* tetragonal GaLiO₄Zn₂ (I4̄2m): SevenNet-l3i5 (machine-learned potential) compression modulus 107 GPa
* cubic BiOsPd (F4̄3m): PBEsol+SOC compression modulus 149 GPa
* rhombohedral C₈PbSi₇ (R3m): PET-OMat-S+D3(BJ) (machine-learned potential) compression modulus 194 GPa
* rhombohedral Al₅InP₆ (R3): GGA-PBEsol compression modulus 83 GPa
* trigonal As₂Ga₃In₃Sb₄ (P3m1): GGA-PBEsol compression modulus 50 GPa
* FeCo3Cu2 (P2/m): PET-OMat-S (machine-learned potential) compression modulus 162 GPa
* monoclinic S₄TaZr (Cm): HSE06+D3(BJ) compression modulus 57 GPa
* monoclinic Se₇Y₄Zn (Cm): GGA-PBEsol compression modulus 68 GPa
* tetragonal HfNiSi (P4/nmm): GGA-PBEsol compression modulus 178 GPa
* rhombohedral BiSiTe₃ (R3̄): HSE06+D3(BJ) compression modulus 32 GPa
* rhombohedral Al₂Co₃Mo₃ (R32): PET-OMat-S (machine-learned potential) compression modulus 192 GPa
* monoclinic ordered RuAl₂.₂₅In₀.₇₅ (P2/m): GGA-PBEsol compression modulus 113 GPa